Computed values

second saddle point on the path by which water cleaves the Si–O bond of the SiO<sub>2</sub> model compound Si(OSiH<sub>3</sub>)(OH)<sub>2</sub>-OSiH<sub>3</sub> in aqueous solution, 6 further explicit waters, in pure water, associative path; at this point: H transfer
functional: B3LYP-D4/C-PCM
Si–O distance to the leaving group: 1.891 Å
absolute value of the imaginary frequency: 517 cm-1

the gas-phase protolysis SiH2I2 + CH3C(O)OH → SiH2IOC(CH3)(O) + HI
functional: ωB97X-D3(BJ)
Si-O bond length in the first product (bond formed by the reaction): 1.68 Å
Mayer bond order of the first product's new silicon–oxygen bond: 1.10
q<sub>Hirshfeld</sub>(Si) in product 1: 0.36 e
r(H–I) for the bond formed in the second product: 1.61 Å
Mayer bond order of the new H-I bond in the second product: 0.99

first transition state in the aqueous cleavage of the Si-O bond of SiH2(SiH3)-OH (a cluster model of silicon) by acid hydrolysis with H3O⁺, 3 further explicit waters, etchant at 1 mol/L, associative path; at this point: Si-O forms and H transfer
functional: B3LYP-D4/C-PCM
Si–O distance to the leaving group: 1.735 Å
absolute value of the imaginary frequency: 507 cm-1
forming Si–O bond distance: 2.635 Å
angle between the forming bond and the leaving-group bond: 176 °

the second transition state in the aqueous cleavage of the Si-O bond of SiF3-OHf(OH)3 (a cluster model of a silicate of Hf) by HF with H3O⁺, 3 further explicit waters, etchant at 1 mol/L, its parts already together, associative path; at this point: 2 H transfers
functional: B3LYP-D4/C-PCM
Si–O distance to the leaving group: 1.653 Å
absolute value of the imaginary frequency: 547 cm-1

the third transition state in the aqueous cleavage of the Si-O bond of SiF-O at a corner of the cube Si8O12, whose other corners bear H (a cluster model of SiO2) by HF2⁻, 3 further explicit waters, etchant at 1 mol/L, associative path; at this point: H transfer
functional: B3LYP-D4/C-PCM
Si–O distance to the leaving group: 1.872 Å
absolute value of the imaginary frequency: 282 cm-1

first transition state in the aqueous cleavage of the Si-O bond of Si(OH)3-OGa(OH)2(H2O) (a cluster model of a silicate of Ga) by water (helped by H3PO4), 3 further explicit waters, etchant at 1 mol/L, associative path; at this point: Si-O forms and 2 H transfers
functional: B3LYP-D4/C-PCM
Si–O distance to the leaving group: 1.701 Å
absolute value of the imaginary frequency: 615 cm-1
forming Si–O bond distance: 1.872 Å
angle between the forming bond and the leaving-group bond: 85 °

transition state of the gas-phase ligand exchange Cu(P(CH3)3)(acac) + SiH2Cl2 → Cu(P(CH3)3)Cl + SiH2ClOC(CH3)(CHC(CH3)(O)), singlet path; acac: acetylacetonate
functional: ωB97X-D3(BJ)
forming Si–O bond length: 1.80 Å
Mayer bond index for the forming Si-O bond: 0.73

TS1 for Si-O cleavage of Si(OH)<sub>2</sub>F-OSi(OH)<sub>3</sub> (SiO<sub>2</sub> cluster model) by aqueous F⁻, 2 further explicit waters, etchant at 1 mol/L, associative path; at this point: Si-F forms
functional: B3LYP-D4/C-PCM
Si–O distance to the leaving group: 1.621 Å
absolute value of the imaginary frequency: 185 cm-1
forming Si–F bond distance: 2.266 Å
angle between the forming bond and the leaving-group bond: 86 °